According to r²SCAN ΔSCF on r²SCAN+rVV10 geometries, an O atom (bonded to C, and to Zr of the surface; O-C 1.19 Å, O-surface Zr 2.37 Å) of intact adsorbed CoCp(CO)2 on bare monoclinic ZrO2(-111) (coverage 0.75 per nm²) (remark: its lab check passed, but had no case like this) has an O 1s initial-state shift vs. the substrate line of 2.17 eV.

At the r²SCAN ΔSCF on r²SCAN+rVV10 geometries level, a surface O atom (bonded to 2 H and 2 La; donating 2 H bonds to O; 0.3 Å above the adsorbate-free surface's top heavy atom) beside reacted acetic acid (split into C2H3O2 (on La) and H (on O)) on (0001) face of hexagonal-phase La2O3 after hydroxylation, with OH at an areal density of 10.0 nm⁻² (coverage 0.83 per nm²) (remark: its lab check passed, but had no case like this; one of several forms of this termination; the surface is metastable, as it has a lower form; the substrate's O line converged slowly; other products may be lower) shows an O 1s initial-state shift vs. the substrate line of 2.07 eV.

According to r²SCAN ΔSCF on r²SCAN+rVV10 geometries, an O atom (in C6H15O6Si; bonded to 2 O) of the adsorbed product of the step O-Si(OEt)3* + O3 → O-Si(OEt)2(OCHMe-OOOH)* (earlier: Si(OEt)4 binds at O-H and loses OEt as EtOH) on hydroxylated α-cristobalite SiO2(101) (single silanols, 4.9 OH/nm²) (coverage 0.61 per nm²) (remark: not checked against measurements; the product may have lower forms) has an initial-state part of the O 1s shift (relative to O bonded to 2 O in gaseous O3) of -4.24 eV.

According to r²SCAN ΔSCF on r²SCAN+rVV10 geometries, an O atom (in HO2; bonded to O, and to 2 In of the surface) of reacted H2O2 (split into HO2 (on In) and H (on O)) on bare (111) surface of cubic bixbyite In2O3 (coverage 0.56 per nm²) (remark: other products may be lower) has an O 1s initial-state shift vs. the substrate line of 1.46 eV.

At the r²SCAN ΔSCF on r²SCAN+rVV10 geometries level, an O atom (bonded to C) of intact adsorbed CO on Al2O3 (amorphous, bare surface) (coverage 0.90 per nm²) (remark: not checked against measurements; one small patch, and a learned potential made the glass) shows an initial-state contribution to the oxygen 1s chemical shift from oxygen bonded to carbon in CO vapour of 1.51 eV.